Calculated properties

Formula  Space group  Functional  Result
RbCrSnSe4  No. 6  r2SCAN+rVV10  density-of-states mass of the electrons 0.84 mₑ; electron mass in the lightest direction 0.33 mₑ; electron mass in the heaviest direction 4.45 mₑ; electrons' distance to the next band at their edge 1.34 eV; density-of-states mass of the holes 3.74 mₑ; hole mass in the lightest direction 0.46 mₑ
3R-tungsten disulphide  -  r2SCAN+D4  density-of-states mass of the electrons 2.24 mₑ; electrons' least distance to the next band, among the states near their edge 0.85 eV; electron mass in the lightest direction 0.56 mₑ; electron mass in the heaviest direction 0.64 mₑ; electrons' distance to the next band at their edge 1.12 eV; density-of-states mass of the holes 0.68 mₑ
tetragonal strontium molybdate  -  r2SCAN meta-GGA  density-of-states mass of the electrons 2.97 mₑ; electron mass in the lightest direction 2.21 mₑ; electron mass in the heaviest direction 6.41 mₑ; electrons' distance to the next band at their edge 0.31 eV; density-of-states mass of the holes 6.56 mₑ; hole mass in the lightest direction 2.62 mₑ
MgZnO2  No. 166  r2SCAN meta-GGA  density-of-states mass of the electrons 0.30 mₑ; electron mass in the lightest direction 0.30 mₑ; electron mass in the heaviest direction 0.31 mₑ; electrons' distance to the next band at their edge 4.03 eV; density-of-states mass of the holes 4.05 mₑ; hole mass in the lightest direction 2.01 mₑ
silicon diselenide  No. 33  r2SCAN+rVV10  density-of-states mass of the electrons 2.89 mₑ; electron mass in the lightest direction 0.39 mₑ; electron mass in the heaviest direction 4.53 mₑ; electrons' distance to the next band at their edge 0.53 eV; density-of-states mass of the holes 1.90 mₑ; hole mass in the lightest direction 0.57 mₑ
LiAsTe2  No. 9  r2SCAN meta-GGA  density-of-states mass of the electrons 1.18 mₑ; electron mass in the lightest direction 0.13 mₑ; electron mass in the heaviest direction 3.17 mₑ; electrons' distance to the next band at their edge 1.38 eV; density-of-states mass of the holes 3.20 mₑ; hole mass in the lightest direction 0.50 mₑ
ZrBrCl4  No. 5  r2SCAN meta-GGA  density-of-states mass of the electrons 7.04 mₑ; electron mass in the lightest direction in r2SCAN 0.45 mₑ; electrons' distance to the next band at their edge 1.14 eV; density-of-states mass of the holes 8.12 mₑ; hole mass in the lightest direction 3.84 mₑ; hole mass in the heaviest direction 46.83 mₑ
ZrSn2SeS5  P3m1  r2SCAN+rVV10  density-of-states mass of the electrons 2.38 mₑ; electron mass in the lightest direction 0.41 mₑ; electron mass in the heaviest direction 21.44 mₑ; electrons' distance to the next band at their edge 0.29 eV; density-of-states mass of the holes 1.20 mₑ; hole mass in the lightest direction 0.28 mₑ
Tl2FeIF4  No. 14  r2SCAN meta-GGA  density-of-states mass of the electrons 25.65 mₑ; electron mass in the lightest direction 34.75 mₑ; electrons' distance to the next band at their edge 0.21 eV; density-of-states mass of the holes 3.04 mₑ; hole mass in the lightest direction 0.40 mₑ; hole mass in the heaviest direction 38.9 mₑ
α-magnesium bismuthide  No. 164  r2SCAN+rVV10  density-of-states mass of the electrons 0.65 mₑ; electron mass in the lightest direction 0.15 mₑ; electron mass in the heaviest direction 0.20 mₑ; electrons' distance to the next band at their edge 1.35 eV; density-of-states mass of the holes 0.51 mₑ; hole mass in the lightest direction 0.08 mₑ
Li2ThN2  No. 147  r2SCAN meta-GGA  density-of-states mass of the electrons 3.67 mₑ; electron mass in the lightest direction 1.44 mₑ; electron mass in the heaviest direction 1.59 mₑ; electrons' distance to the next band at their edge 0.05 eV; density-of-states mass of the holes 1.05 mₑ; hole mass in the lightest direction 0.97 mₑ
LiBiO2  No. 31  r2SCAN meta-GGA  density-of-states mass of the electrons 0.78 mₑ; electron mass in the lightest direction 0.20 mₑ; electron mass in the heaviest direction 2.11 mₑ; electrons' distance to the next band at their edge 0.17 eV; density-of-states mass of the holes 2.93 mₑ; hole mass in the lightest direction 0.36 mₑ